With rev-vdW-DF2//r2SCAN+rVV10, we obtain for the reaction HfI* + Cl* + HI(g) → HfI2* + HCl(g) at a top Hf atom (originally bonded to 4 O and 3 Cl) on chlorinated monoclinic HfO2(-111), with 9.2 Cl per nm² (1.31 nm² cell) (remark: not checked against measurements; includes the strain of a crowded layer; may include a rearrangement of the surface) a reaction energy of the ligand's uptake of 0.19 eV.
Calculations on the reaction Sc* + F* + SiBr4(g) → ScBr* + SiFBr3(g) at a top Sc atom (originally bonded to 5 F) on (100) ScF₃ at the fivefold site (1.62 nm² cell) with r2SCAN+rVV10 (remark: not checked against measurements) yield a reaction energy of the ligand's uptake of -0.59 eV.
Calculations on the reaction Al(acac)2* + F* + Sn(acac)2(g) → Al(acac)3* + SnF(acac)(g) at a top Al atom (originally bonded to 5 F) on AlF₃ (amorphous) (1.39 nm² cell) with rev-vdW-DF2//r2SCAN+rVV10 (remark: not checked against measurements; a state may be metastable; crowded by its periodic images; one site of one small amorphous model) yield a reaction energy of the ligand's uptake of 0.58 eV.
With RPBE//r2SCAN+rVV10, we obtain for the reaction AlCl2* + F* + SiCl4(g) → AlCl3* + SiFCl3(g) at a top Al atom (originally bonded to 2 O and 2 F) on amorphous Al2O3 with 7.2 F per nm² (1.11 nm² cell) (remark: not checked against measurements; a state may be metastable; one patch of a glass that a learned potential made; the surface is metastable, as it has a lower form) a reaction energy of the ligand's uptake of 0.72 eV.
With rev-vdW-DF2//r2SCAN+rVV10, we obtain for the reaction ZrCl2* + F* + HCl(g) → ZrCl3* + HF(g) at a top Zr atom (originally bonded to already come out onto the surface, 6.4 Å from its site, and has 6 F) on fluorinated monoclinic ZrO2(-111), with 18.0 F per nm² (in a rebuilt form of the surface, 1.33 nm² cell) (remark: not checked against measurements; the surface has many rebuilt forms, and lower ones may exist; the surface is metastable, as it has a lower form) a reaction energy of the ligand's uptake of 0.26 eV.
Calculations on the reaction Hf* + F* + H(Me2amd)(g) → Hf(Me2amd)* + HF(g) (Me2amd = N,N'-dimethylacetamidinate) at a top Hf atom (originally bonded to 6 F) on HfF₄ (amorphous) (1.39 nm² cell) with RPBE//r2SCAN+rVV10 (remark: not checked against measurements; one site of one small amorphous model) yield a reaction energy of the ligand's uptake of 0.34 eV.
With rev-vdW-DF2//r2SCAN+rVV10, we obtain for the reaction YH2* + F* + SiH4(g) → YH3* + SiH3F(g) at a top Y atom (originally bonded to 8 F) on YF3(010) (1.66 nm² cell) (remark: not checked against measurements) a reaction energy of the ligand's uptake of 1.26 eV.
Calculations on the reaction Zr(CH3)2* + F* + CH4(g) → Zr(CH3)3* + HF(g) at a top Zr atom (originally bonded to 6 F) on amorphous ZrF4 (1.39 nm² cell) with RPBE//r2SCAN+rVV10 (remark: not checked against measurements; one site of one small amorphous model) yield a reaction energy of the ligand's uptake of 3.18 eV.
With rev-vdW-DF2//r2SCAN+rVV10, we obtain for the reaction Ni(CH3)* + Cl* + CH4(g) → Ni(CH3)2* + HCl(g) at the added Ni atom (originally bonded to 4 Cl) on NiCl2(10-14) with one added NiCl2 unit (1.44 nm² cell) (remark: not checked against measurements; another spin state is close in energy) a reaction energy of the ligand's uptake of 1.23 eV.
Calculations on the reaction Zr(acac)* + F* + Sn(acac)2(g) → Zr(acac)2* + SnF(acac)(g) at a top Zr atom (originally bonded to 6 F) on (100)-oriented β-ZrF₄ surface (1.54 nm² cell) with HSE06-D3(BJ)//r2SCAN+rVV10 (remark: not checked against measurements; crowded by its periodic images) yield a reaction energy of the ligand's uptake of -0.60 eV.
With HSE06-D3(BJ)//r2SCAN+rVV10, we obtain for the reaction Ga* + Hacnac(g) → Ga(acnac)* + H* (on O) (acnac = 4-iminopent-2-en-2-olate) at a top Ga atom (originally bonded to 3 O) on clean (010) facet of β-Ga₂O₃ (1.37 nm² cell) (remark: not checked against measurements; the surface is metastable, as it has a lower form) a reaction energy of the ligand's uptake of -3.26 eV.
Calculations on the reaction Cu(NH3)* + NH3(g) → Cu(NH3)2* at a top Cu atom (originally bonded to 4 Cl) on (001)-oriented CuCl₂ surface (1.67 nm² cell) with HSE06-D3(BJ)//r2SCAN+rVV10 (remark: not checked against measurements; a lower magnetic state may exist; a state may be metastable) yield a reaction energy of the ligand's uptake of -0.61 eV.
With RPBE//r2SCAN+rVV10, we obtain for the reaction Zn(C2H5)* + F* + Zn(C2H5)2(g) → Zn(C2H5)2* + ZnF(C2H5)(g) at a top Zn atom (originally bonded to 4 F and 1 O) on fluorinated wurtzite ZnO(10-10) with 11.9 F/nm² (1.34 nm² cell) (remark: not checked against measurements; a state may be metastable; the surface is metastable, as it has a lower form) a reaction energy of the ligand's uptake of 0.34 eV.